Simulation summary

With r2SCAN+U+rVV10, we obtain for CuGeO3 (C2/m) a maximum magnetic moment on an individual atom of 0.74 Bohr magnetons and an energy advantage of parallel spin alignment over the best alternative arrangement of -11.6 meV per magnetic atom. With DFT (r2SCAN), we obtain for AuSc23Se24S24 (P1) a V/N of 21.7 Å3/atom. Calculations on Ti5TaC6 (C2/m) with DFT (r2SCAN) yield a shear modulus of 210 GPa and a Young's modulus E of 502 GPa. With DFT (r2SCAN), we obtain for Sc2AlN (P63/mmc) an enthalpy of formation of -1.24 eV atom⁻¹. With DFT (r2SCAN), we obtain for CoSc9Ga2Ta3Nb9O48 (P1) a shear modulus of 73 GPa and a Young's modulus E of 195 GPa. Calculations on Li4Ca2MgSi2N6 (C2/m) with DFT (r2SCAN) yield a K_0 of 109 GPa. With DFT (r2SCAN), we obtain for Pt5SnSb (P4/mmm) a magnetic moment of 0.00 Bohr magnetons per atom. Calculations on GdCu11(BO4)(PO4)3 (Cm) with DFT (r2SCAN) yield a crystal density of 5.30 g cm⁻³, an energy above the lowest-energy combination of other phases of 172 meV/atom and a cohesive energy per atom of 4.83 eV atom⁻¹.